[GGA-PBEsol] monoclinic Rb₂InGaAs₂O in Cm: ΔEf = -0.79 eV atom⁻¹
[GGA-PBEsol] tetragonal ZrFe₄Si₂ in P4₂/mnm: ΔEf = -0.59 eV atom⁻¹
[LAK] orthorhombic Pt₂Ni₃GeSi₃ in Amm2 (remark: doubtful: it includes the strain energy of another functional's geometry): ΔEf = -0.27 eV atom⁻¹
[TM] Ti3Ga in Pmmn (remark: doubtful: it includes the strain energy of another functional's geometry): ΔEf = -0.37 eV atom⁻¹
[rVV10] GaS2 in P-1, sheet, 1 layer: ΔEf = -0.47 eV atom⁻¹
[rVV10] monoclinic ordered Hf₀.₅Ti₀.₅TaSe₄ in Cm: ΔEf = -0.94 eV atom⁻¹
[PET-MAD-S 1.6 (machine-learned potential)] orthorhombic La₂Ir₂Cu in Immm: ΔEf = -0.60 eV atom⁻¹
[MACE-MPA-0 (machine-learned potential)] Ni2Ge in P-62m: ΔEf = -0.30 eV atom⁻¹ [expt.: Ni2Ge (Pnma): formation enthalpy = -111 kJ/mol]
[rev-vdW-DF2] TiSnPtSe6 in P312: ΔEf = -0.55 eV atom⁻¹
[GGA-PBEsol] trigonal Li₂ReBr₆ in P-31m, freestanding sheet, 1L (remark: not the ground state; doubtful: it includes the strain energy of another functional's geometry): ΔEf = -1.01 eV atom⁻¹
[GGA-PBEsol] triclinic ordered Cu₂CdSiTe₃.₅Se₀.₅ in P1: ΔEf = -0.08 eV atom⁻¹
[rev-vdW-DF2] monoclinic ordered Hf₀.₅Ti₀.₅Se₂ in C2/m: ΔEf = -1.23 eV atom⁻¹
[GGA-PBEsol] Hf4Zn2In5 in P2/m: ΔEf = -0.22 eV atom⁻¹
[PET-OMat-S (machine-learned potential)] Co4Ni2Al9 in R3: ΔEf = -0.51 eV atom⁻¹
[HSE] monoclinic Hf₂Zr₂Nb₃N₇ in C2/m (remark: doubtful: it includes the strain energy of another functional's geometry): ΔEf = -1.50 eV atom⁻¹
[optB88-vdW] orthorhombic Nb₃Ru in Immm (remark: doubtful: it includes the strain energy of another functional's geometry): ΔEf = -0.19 eV atom⁻¹